Relaxed structures from a DFT study of the gas-phase ligand exchange Rh(Me-amd)(CO)2 + Zn(C2H5)2 → Rh(C2H5)(CO)2 + Zn(Me-amd)(C2H5); Me-amd: N,N'-dimethylacetamidinate

They can include metastable forms and fragments. Learned potentials proposed many of the starting structures.

The products' complex (10 C, 19 H, 2 N, 2 O, 1 Rh and 1 Zn atoms, singlet), relaxed in ωB97X-D3(BJ):
35
pbc="F F F"
Rh -0.254 -0.834 1.386
C -0.777 2.247 -2.05
H -0.553 1.89 -3.071
H -1.75 2.769 -2.081
H -0.015 2.998 -1.795
N -0.739 1.185 -1.055
C -1.569 0.148 -1.16
C -2.538 0.105 -2.319
H -1.983 0.092 -3.27
H -3.198 -0.768 -2.294
H -3.162 1.01 -2.322
N -1.529 -0.815 -0.264
C -2.424 -1.962 -0.336
H -3.487 -1.681 -0.233
H -2.303 -2.539 -1.269
H -2.188 -2.644 0.494
C 1.038 -0.845 2.728
O 1.847 -0.873 3.533
C -1.709 -0.201 2.497
O -2.542 0.274 3.112
Zn 0.683 1.212 0.296
C 2.198 2.387 0.756
H 1.809 3.402 0.954
H 2.822 2.488 -0.152
C 3.067 1.925 1.931
H 2.491 1.876 2.87
H 3.48 0.916 1.764
H 3.925 2.597 2.115
C 1.28 -1.386 0.042
H 1.096 -0.977 -0.967
H 2.308 -1.098 0.321
C 1.186 -2.917 -0.025
H 0.183 -3.253 -0.336
H 1.4 -3.386 0.95
H 1.905 -3.339 -0.75

The reactants' complex (10 C, 19 H, 2 N, 2 O, 1 Rh and 1 Zn atoms, singlet), relaxed in ωB97X-D3(BJ):
35
pbc="F F F"
Rh -0.979 0.201 -1.382
C -1.987 2.53 0.712
H -1.515 3.292 0.077
H -3.082 2.613 0.591
H -1.728 2.767 1.757
N -1.492 1.228 0.328
C -1.612 0.132 1.03
C -2.317 -0.014 2.344
H -3.202 -0.658 2.224
H -2.641 0.955 2.742
H -1.649 -0.498 3.072
N -1.006 -0.903 0.396
C -1.374 -2.275 0.702
H -1.21 -2.511 1.767
H -0.735 -2.948 0.114
H -2.428 -2.496 0.456
C -0.972 1.559 -2.671
O -0.962 2.418 -3.42
C -0.531 -1.097 -2.663
O -0.289 -1.898 -3.436
Zn 1.316 -0.568 0.187
C 1.914 -2.245 -0.7
H 2.356 -2.9 0.076
H 1.073 -2.826 -1.116
C 2.958 -2.003 -1.802
H 2.557 -1.377 -2.618
H 3.845 -1.475 -1.413
H 3.321 -2.937 -2.269
C 1.664 1.138 1.142
H 2.597 1.03 1.725
H 0.869 1.314 1.892
C 1.786 2.367 0.229
H 1.978 3.304 0.785
H 0.868 2.526 -0.363
H 2.609 2.254 -0.497
